When FeRhAl₂ (P4/mmm, tetragonal) is calculated with r2SCAN, the density is 6.84 g/cm³, the energy above competing phases is 34 meV/atom, the cohesive energy is 4.99 eV/atom and the states at Fermi level is 0.17 per eV per atom.

We ran r2SCAN on TaV₂In (R3̄m, rhombohedral) and found that its density is 9.68 g/cm³, its energy above competing phases is 59 meV/atom, its cohesive energy is 4.98 eV/atom and its states at Fermi level is 0.42 per eV per atom.

We ran r2SCAN on Sc2Si (P2/c) and found that its density is 3.21 g/cm³, its energy above competing phases is 27 meV/atom, its cohesive energy is 4.93 eV/atom and its states at Fermi level is 0.68 per eV per atom.

We ran r²SCAN+rVV10 on Cu3SiTe (Cmcm) and found that its density is 7.23 g/cm³, its energy above competing phases is 97 meV/atom, its cohesive energy is 3.94 eV/atom and its states at Fermi level is 0.27 per eV per atom.

We ran r2SCAN on CaCuO2 (P4/mmm) and found that its density is 4.84 g/cm³, its energy above competing phases is 8 meV/atom and its cohesive energy is 4.92 eV/atom.

We ran r2SCAN on RuAl₂Sn₄ (C2, monoclinic) and found that its density is 5.82 g/cm³, its energy above competing phases is 126 meV/atom, its cohesive energy is 3.99 eV/atom and its states at Fermi level is 0.23 per eV per atom.

When MnAlO₂(BO₃) (P1̄, triclinic) is calculated with r²SCAN+U, the density is 4.25 g/cm³ and the energy above competing phases is 36 meV/atom.

When MgInN (P3̄m1, trigonal) is calculated with r2SCAN, the density is 5.29 g/cm³, the energy above competing phases is 136 meV/atom, the cohesive energy is 3.36 eV/atom and the states at Fermi level is 0.07 per eV per atom.

When Mg2BeO3 (Cmc21) is calculated with r2SCAN, the density is 3.46 g/cm³, the energy above competing phases is 144 meV/atom and the cohesive energy is 5.45 eV/atom.

When Cr₂TcO₆ (P4₂/mnm, tetragonal) is calculated with r²SCAN+U, the density is 5.43 g/cm³, the energy above competing phases is -14 meV/atom and the states at Fermi level is 0.16 per eV per atom.

When MgAuAs (Pnma, orthorhombic) is calculated with r2SCAN, the density is 8.53 g/cm³, the energy above competing phases is 138 meV/atom, the cohesive energy is 3.02 eV/atom and the states at Fermi level is 0.02 per eV per atom.

When Ti₅Cu (Fd3̄m, cubic) is calculated with LDA, the density is 5.45 g/cm³, the energy above competing phases is 150 meV/atom and the states at Fermi level is 1.71 per eV per atom.

When Sr2ZrSe4 (P-62m) is calculated with r2SCAN, the density is 5.00 g/cm³, the energy above competing phases is 52 meV/atom and the cohesive energy is 4.75 eV/atom.

When Hf₂Mn₃Co (R3̄m, rhombohedral) is calculated with r2SCAN, the density is 10.47 g/cm³, the energy above competing phases is 36 meV/atom, the cohesive energy is 4.74 eV/atom and the states at Fermi level is 0.40 per eV per atom.

We ran r2SCAN on LuPtIn (P6̄2m, hexagonal) and found that its density is 12.93 g/cm³, its energy above competing phases is -59 meV/atom, its cohesive energy is 5.22 eV/atom and its states at Fermi level is 0.67 per eV per atom.

When Rb₆Cu₂Pd₇S₁₂ (P2/m, monoclinic) is calculated with r²SCAN+rVV10, the density is 4.56 g/cm³, the energy above competing phases is 24 meV/atom and the cohesive energy is 3.81 eV/atom.

We ran r2SCAN on CoMoN₂ (P6₃/mmc, hexagonal) and found that its density is 7.96 g/cm³, its energy above competing phases is -24 meV/atom and its cohesive energy is 5.34 eV/atom.

When Li₃NbO₃ (R3, rhombohedral) (no spin) is calculated with r2SCAN, the density is 4.13 g/cm³, the cohesive energy is 5.01 eV/atom and the states at Fermi level is 0.555 per eV per atom.

We ran r2SCAN on Sc₄Ti₂CO₃N₂ (P3̄m1, trigonal) and found that its density is 4.72 g/cm³, its energy above competing phases is 92 meV/atom, its cohesive energy is 6.73 eV/atom and its states at Fermi level is 0.32 per eV per atom.

We ran r²SCAN+rVV10 on CdGaAsO (R3, rhombohedral) and found that its density is 5.98 g/cm³, its energy above competing phases is 55 meV/atom and its cohesive energy is 3.54 eV/atom.

As measured, LaNbO4 (C2/c) has a density of 5.906 g/cm³ (monoclinic, powder, X-ray density, XRD unit cell). When fergusonite LaNbO₄ (C2/c, monoclinic) is calculated with r2SCAN, the density is 5.85 g/cm³, the energy above competing phases is -84 meV/atom and the cohesive energy is 7.05 eV/atom.

We ran r2SCAN on SrCr3Si (P21/m) and found that its density is 4.67 g/cm³, its energy above competing phases is 75 meV/atom, its cohesive energy is 3.53 eV/atom and its states at Fermi level is 0.18 per eV per atom.

We ran r²SCAN+rVV10 on SiTeO₅ (Fddd, orthorhombic) and found that its density is 3.28 g/cm³, its energy above competing phases is 107 meV/atom and its cohesive energy is 4.86 eV/atom.

When LaCu₅Si (C2/m, monoclinic) is calculated with r2SCAN, the density is 7.36 g/cm³, the energy above competing phases is 60 meV/atom, the cohesive energy is 4.24 eV/atom and the states at Fermi level is 0.41 per eV per atom.

We ran r2SCAN on Y₂MnNi (Pmc2₁, orthorhombic) and found that its density is 5.45 g/cm³, its energy above competing phases is 45 meV/atom, its cohesive energy is 4.21 eV/atom and its states at Fermi level is 0.64 per eV per atom.

When Ta21Os8C18 (P-3) is calculated with r2SCAN, the density is 16.06 g/cm³, the energy above competing phases is 82 meV/atom, the cohesive energy is 8.36 eV/atom and the states at Fermi level is 0.48 per eV per atom.

We ran r²SCAN+rVV10 on B₄CN₄ (P3̄m1, trigonal) and found that its density is 2.33 g/cm³, its energy above competing phases is 2 meV/atom, its cohesive energy is 7.02 eV/atom and its states at Fermi level is 0.00 per eV per atom.

We ran r2SCAN on Ca2Ge (Fm-3m) and found that its density is 2.75 g/cm³, its energy above competing phases is -75 meV/atom and its cohesive energy is 3.41 eV/atom.

When YNiB (Cmce, orthorhombic) (no spin) is calculated with r2SCAN, the density is 5.78 g/cm³, the cohesive energy is 5.46 eV/atom and the states at Fermi level is 0.587 per eV per atom.

We ran r2SCAN on CuSi₃ (Cmmm, orthorhombic) and found that its density is 3.48 g/cm³, its energy above competing phases is 36 meV/atom, its cohesive energy is 4.46 eV/atom and its states at Fermi level is 0.09 per eV per atom.

We ran r²SCAN+rVV10 on GeAs₂Se₅ (P2₁, monoclinic) and found that its density is 4.77 g/cm³, its energy above competing phases is 25 meV/atom and its cohesive energy is 3.14 eV/atom.

When CsCuPoTe₃ (P2₁2₁2₁, orthorhombic) is calculated with r²SCAN+rVV10, the density is 6.20 g/cm³, the energy above competing phases is 42 meV/atom and the cohesive energy is 2.87 eV/atom.